Q: What does DFT-r2SCAN give for monoclinic Ta3Nb5N12 [Pm]?
A: The crystallographic density D_x is 9.75 g/cm³, the energy above the lowest-energy combination of other phases is 45 meV per atom, the cohesive energy of the solid is 6.85 eV/atom and the electronic DOS g(E_F) is 0.17 per eV per atom.

Task: estimate the DD-RSH-CAM with spin-orbit coupling result for LiHg2InTe4 [I-42m].
Answer: calculated E_g 1.2 eV

Q: What does DFT-PBE give for orthorhombic ZrCo2Si4 [Cmcm]?
A: The mean atomic volume is 14 Å³ per atom.

Q: What does DFT-HSE06 give for monoclinic Na2ZrSe3 [C2/m]?
A: The formation enthalpy is -1.5 eV/atom.